Co2Ni3Si10 (I4/mmm) was studied in HSE06 hybrid DFT, where its N(E) within ~0.4 eV of EF equals 0.128 states/eV per atom.
Within HSE06 hybrid DFT, a B dopant on a C site in Hf2CSb (#166) (1 in every 7 substituted) is found to have a N(E) within ~0.4 eV of EF of 0.440 states/eV per atom.
Within optB88-vdW, an In dopant on a Pb site (9-fold site) in Sr5Pb3F (#69) (1 in every 12 substituted) is found to have a N(E) within ~0.4 eV of EF of 0.595 states/eV per atom.
A neutral vacancy on the N sublattice (site 4 of 5) in Nb5WCN5 (#8) (calculated in a cell of 36 atoms) was studied in TASK, where its N(E) within ~0.4 eV of EF equals 0.230 states/eV per atom.
Within r2SCAN meta-GGA, Ca2MnGe2 (C2/m) is found to have a N(E) within ~0.4 eV of EF of 0.384 states/eV per atom and a largest atomic spin magnetic moment of 3.991 μB.
An Al dopant on a Ge site in SnPtGe (#216) (1 in every 8 substituted) was studied in r2SCAN+SOC (remark: doubtful), where its N(E) within ~0.4 eV of EF equals 0.326 states/eV per atom.
Within DFT (PBEsol), Au3In (Pm-3m) (remark: doubtful) is found to have a N(E) within ~0.4 eV of EF of 0.346 states/eV per atom.
A neutral Pd antisite on the Ge site in Zr3Pd4Ge2Si2 (#12) (calculated in a cell of 33 atoms) was studied in DFT (PBEsol), where its N(E) within ~0.4 eV of EF equals 0.452 states/eV per atom.
Within optPBE-vdW, Zr substituting for Hf in HfTaV2Ge2 (P4mm) (1 in 4) is found to have a N(E) within ~0.4 eV of EF of 0.506 states/eV per atom.
A neutral Fe vacancy (site 1 of 4) in Fe5Ni3B4 (Amm2) (36-atom cell) was studied in HSE12s, where its N(E) within ~0.4 eV of EF equals 0.262 states/eV per atom, its spin polarization ratio near the Fermi energy equals -20.86 %, its net μ_spin per cell equals 46.3 μB and its largest atomic spin magnetic moment equals 3.339 μB.
Within r2SCAN+D3(BJ), SnV2S6 (#12) is found to have a N(E) within ~0.4 eV of EF of 0.372 states/eV per atom, a spin polarization ratio near the Fermi energy of 72.80 % and a largest atomic spin magnetic moment of 1.166 μB.
A B dopant on a C site (next to 3 Ta and 3 V) in TaNbVC2 (#160) (1 in every 14 substituted) was studied in DFT (PBEsol), where its N(E) within ~0.4 eV of EF equals 0.415 states/eV per atom.
Within r2SCAN meta-GGA, a Mn dopant on a vanadium site in VPt3 (#221) (1 in every 8 substituted) is found to have a N(E) within ~0.4 eV of EF of 0.855 states/eV per atom, a spin polarization ratio near the Fermi energy of 50.65 %, a net μ_spin per cell of 13.99 μB and a largest atomic spin magnetic moment of 4.246 μB.
An Ag dopant on a Ni site (site 2 of 2) in Ni6ZnSn (#187) (1 in every 18 substituted) was studied in v2-sregTM, where its N(E) within ~0.4 eV of EF equals 0.964 states/eV per atom and its largest atomic spin magnetic moment equals 0.221 μB.
A neutral Si antisite on the Co site in Hf3Co2Ni4Si6 (#12) (calculated in a cell of 45 atoms) was studied in r2SCAN meta-GGA, where its N(E) within ~0.4 eV of EF equals 0.385 states/eV per atom, its spin polarization ratio near the Fermi energy equals -11.81 %, its net μ_spin per cell equals 7.374 μB and its largest atomic spin magnetic moment equals 1.027 μB.
Rh substituting for Pt in Pt2Sn3 (P63/mmc) (8.33% Rh) was studied in DFT (PBEsol) (remark: doubtful), where its N(E) within ~0.4 eV of EF equals 0.307 states/eV per atom.
Within HSE12s, CaMgAg5 (#119) is found to have a N(E) within ~0.4 eV of EF of 0.327 states/eV per atom.
A Cl dopant on a Se site (site 3 of 3) in TaPtSSe3 (#156) (1 in every 12 substituted) was studied in rev-vdW-DF2, where its N(E) within ~0.4 eV of EF equals 0.427 states/eV per atom.
A Bi dopant on a Si site in MnFe2Si (#225) (1 in every 8 substituted) was studied in DFT (PBEsol), where its N(E) within ~0.4 eV of EF equals 0.813 states/eV per atom, its spin polarization ratio near the Fermi energy equals 79.05 %, its net μ_spin per cell equals 25.02 μB and its largest atomic spin magnetic moment equals 2.525 μB.
Co8MnAl3Ga4 (Pm-3m) was studied in HSEsol, where its N(E) within ~0.4 eV of EF equals 0.382 states/eV per atom, its spin polarization ratio near the Fermi energy equals -24.66 % and its largest atomic spin magnetic moment equals 3.665 μB.
Within WC, a Cu dopant on a Fe site in Sr2FeNiO6 (#225) (1 in every 4 substituted) is found to have a N(E) within ~0.4 eV of EF of 0.636 states/eV per atom and a largest atomic spin magnetic moment of 2.668 μB.
La2VIr4Si3 (#115) was studied in DFT-LDA, where its N(E) within ~0.4 eV of EF equals 0.697 states/eV per atom and its largest atomic spin magnetic moment equals 0.003 μB.
Within r2SCAN+SOC, a neutral vacancy on the Sr sublattice in BaSrPdAg (#216) (calculated in a cell of 32 atoms) is found to have a N(E) within ~0.4 eV of EF of 0.458 states/eV per atom.
La2Rh4AgSb3 (#115) was studied in vdW-DF3-opt2 (remark: doubtful: the average over energy may be far from the value at the Fermi level itself, and can even change the other way), where its N(E) within ~0.4 eV of EF equals 0.643 states/eV per atom.